First-principles data

The ligand transfer F* + SiCl3(CH3) → Cl* + SiFCl2(CH3), which hands Cl to a top Hf atom (originally bonded to 5 F and 3 O) on surface-fluorinated monoclinic HfO2(-111) (F coverage: 18.3 atoms/nm²) (periodic surface cell, 1.31 nm² in area) was studied in r²SCAN+rVV10 (remark: the product has a lower form; the starting site has a lower form; the surface is metastable, as it has a lower form), where its length of the newly formed Cl-Hf bond in the product equals 2.61 Å.